TiGaCl6, neutral Cl-on-Ga antisite in a sheet, 32-atom cell
functional: PBE
out-of-plane distance between the outermost atoms: 3.130 Å
average outward displacement of the defect's nearest neighbors: 0.441 Å
displacement d_max of the most displaced host atom: 0.555 Å

zirconium monochloride, S(Cl) in a sheet, doped with 25% sulfur
functional: PBEsol
out-of-plane distance between the outermost atoms: 5.807 Å
average bond length at the dopant site (3 nearest neighbors): 2.503 Å
per-atom area change ΔA/A0: 1.692 %

Sb6SSe4Te4, Si(Sb) (site 3 of 4) in a sheet, doped with 16.7% silicon
functional: PBEsol
out-of-plane distance between the outermost atoms: 6.824 Å
average bond length at the dopant site (6 nearest neighbors): 2.682 Å
per-atom area change ΔA/A0: -2.272 %

Ga4Se3S, Se(Ga)⁰ (site 4 of 4) in a sheet, 32 atoms per supercell
functional: r2SCAN
out-of-plane distance between the outermost atoms: 5.385 Å
average outward displacement of the defect's nearest neighbors: 0.235 Å
displacement d_max of the most displaced host atom: 0.468 Å

Te, (0001) film, about 14 Å thick, with S for the outermost Te
functional: PBE
out-of-plane distance between the outermost atoms: 10.25 Å

In2GaSe4, neutral In vacancy (4-fold site) in a sheet, 28-atom cell
functional: PBEsol
out-of-plane distance between the outermost atoms: 9.885 Å
average outward displacement of the defect's nearest neighbors: -0.425 Å
displacement d_max of the most displaced host atom: 0.681 Å

TiSn4S10, Cl(S) (site 1 of 5) in a sheet, doped with 5% chlorine
functional: PBEsol
out-of-plane distance between the outermost atoms: 3.058 Å
average bond length at the dopant site (3 nearest neighbors): 2.665 Å
per-atom area change ΔA/A0: 1.076 %

MoWSe4, Cr substituting for W in a sheet, 12.5% Cr
functional: PBEsol
remark: doubtful
out-of-plane distance between the outermost atoms: 3.348 Å
average bond length at the dopant site (6 nearest neighbors): 2.429 Å
per-atom area change ΔA/A0: -0.366 %

lead monoxide, V(Pb)⁰ in a sheet, 36 atoms per supercell
functional: PBE
out-of-plane distance between the outermost atoms: 2.462 Å
average outward displacement of the defect's nearest neighbors: 0.347 Å
displacement d_max of the most displaced host atom: 0.361 Å

SnSSe, Cl substituting for S in a sheet, 25% Cl
functional: PBEsol
out-of-plane distance between the outermost atoms: 3.282 Å
average bond length at the dopant site (3 nearest neighbors): 2.785 Å
per-atom area change ΔA/A0: 2.261 %

molybdenum disulphide, P(S) in a sheet, doped with 4.17% phosphorus
functional: PBEsol
out-of-plane distance between the outermost atoms: 3.114 Å
average bond length at the dopant site (3 nearest neighbors): 2.379 Å
per-atom area change ΔA/A0: 0.669 %

platinum diselenide, V(Se)⁰ in a sheet, 36 atoms per supercell
functional: PBE
out-of-plane distance between the outermost atoms: 2.645 Å
average outward displacement of the defect's nearest neighbors: -0.012 Å
displacement d_max of the most displaced host atom: 0.068 Å

W2MoS6, V(W)⁰ (site 2 of 2) in a sheet, 27 atoms per supercell
functional: PBE
out-of-plane distance between the outermost atoms: 3.136 Å
average outward displacement of the defect's nearest neighbors: 0.028 Å
displacement d_max of the most displaced host atom: 0.052 Å

Hf2ZrS4Te2, V(Hf)⁰ in a sheet, 36 atoms per supercell
functional: r2SCAN
out-of-plane distance between the outermost atoms: 4.002 Å
average outward displacement of the defect's nearest neighbors: 0.327 Å
displacement d_max of the most displaced host atom: 0.923 Å

Hf2ZrS3Se3, V(Se)⁰ (next to 1 Hf and 2 Zr) in a sheet, 27 atoms per supercell
functional: PBEsol
out-of-plane distance between the outermost atoms: 3.199 Å
average outward displacement of the defect's nearest neighbors: 0.325 Å
displacement d_max of the most displaced host atom: 0.330 Å

BiSbSe3, Mn(Bi) in a sheet, doped with 14.3% manganese
functional: PBE
out-of-plane distance between the outermost atoms: 7.020 Å
average bond length at the dopant site (6 nearest neighbors): 2.646 Å
per-atom area change ΔA/A0: -1.380 %

SiH [P-3m1, no. 164], two-dimensional crystal, 2L
functional: r²SCAN+D3(BJ)
out-of-plane distance between the outermost atoms: 8.664 Å

GeSb2SeTe3, V(Se)⁰ in a sheet, 28 atoms per supercell
functional: LDA
out-of-plane distance between the outermost atoms: 10.50 Å
average outward displacement of the defect's nearest neighbors: -0.070 Å
displacement d_max of the most displaced host atom: 0.199 Å

InSb3Se3Te3, neutral Te-on-Se antisite (site 1 of 3) in a sheet, 20-atom cell
functional: PBEsol
out-of-plane distance between the outermost atoms: 7.248 Å
average outward displacement of the defect's nearest neighbors: 0.032 Å
displacement d_max of the most displaced host atom: 0.044 Å

SrH2, (111) film, about 10 Å thick, with Br for the outermost H
functional: PBE
out-of-plane distance between the outermost atoms: 10.43 Å
nearest-neighbour distance from a substitution site to the rest of the slab: 2.996 Å

TaWSe4, V(Ta)⁰ in a sheet, 36 atoms per supercell
functional: PBE
out-of-plane distance between the outermost atoms: 3.572 Å
average outward displacement of the defect's nearest neighbors: 0.060 Å
displacement d_max of the most displaced host atom: 0.160 Å

HfNBr, neutral Hf vacancy in a sheet, 24-atom cell
functional: PBEsol
out-of-plane distance between the outermost atoms: 6.104 Å
average outward displacement of the defect's nearest neighbors: 0.111 Å
displacement d_max of the most displaced host atom: 0.585 Å

germanium monohydride, V(Ge)⁰ in a sheet, 36 atoms per supercell
functional: PBEsol
out-of-plane distance between the outermost atoms: 4.415 Å
average outward displacement of the defect's nearest neighbors: -2.535 Å
displacement d_max of the most displaced host atom: 2.750 Å

Ga4TeSeS2, neutral Ga-on-Te antisite in a sheet, 32-atom cell
functional: r2SCAN
out-of-plane distance between the outermost atoms: 5.814 Å
average outward displacement of the defect's nearest neighbors: -0.293 Å
displacement d_max of the most displaced host atom: 0.525 Å

gold, film with its surfaces parallel to the (111) planes, ca. 12 Å thick
functional: PBEsol
remark: doubtful
out-of-plane distance between the outermost atoms: 9.467 Å

antimony triselenide, I(Se) (site 1 of 3) in a sheet, doped with 5.56% iodine
functional: LDA
out-of-plane distance between the outermost atoms: 5.847 Å
average bond length at the dopant site (5 nearest neighbors): 3.279 Å
per-atom area change ΔA/A0: 6.478 %

nickel gallium sulfide, V(Ga)⁰ in a sheet, 28 atoms per supercell
functional: PBE
out-of-plane distance between the outermost atoms: 8.811 Å
average outward displacement of the defect's nearest neighbors: -0.271 Å
displacement d_max of the most displaced host atom: 0.426 Å

WSSe, neutral S vacancy (site 2 of 3) in a sheet, 27-atom cell
functional: PBE
out-of-plane distance between the outermost atoms: 3.428 Å
average outward displacement of the defect's nearest neighbors: -0.037 Å
displacement d_max of the most displaced host atom: 0.090 Å

Hf2ZrS6, neutral Hf vacancy in a sheet, 36-atom cell
functional: PBEsol
remark: doubtful: the cell's symmetry or starting geometry may have kept it from a lower structure
out-of-plane distance between the outermost atoms: 2.923 Å
average outward displacement of the defect's nearest neighbors: -0.095 Å
displacement d_max of the most displaced host atom: 0.118 Å

Ge2SSe, neutral Se-on-Ge antisite (next to 1 S and 2 Se) in a sheet, 32-atom cell
functional: PBE
out-of-plane distance between the outermost atoms: 2.652 Å
average outward displacement of the defect's nearest neighbors: 0.153 Å
displacement d_max of the most displaced host atom: 0.351 Å

SnSeTe, I(Se) in a sheet, doped with 14.3% iodine
functional: PBEsol
out-of-plane distance between the outermost atoms: 3.795 Å
average bond length at the dopant site (3 nearest neighbors): 3.156 Å
per-atom area change ΔA/A0: 3.325 %

SnGeSe4, V(Sn)⁰ in a sheet, 36 atoms per supercell
functional: PBE
out-of-plane distance between the outermost atoms: 3.281 Å
average outward displacement of the defect's nearest neighbors: -0.164 Å
displacement d_max of the most displaced host atom: 0.689 Å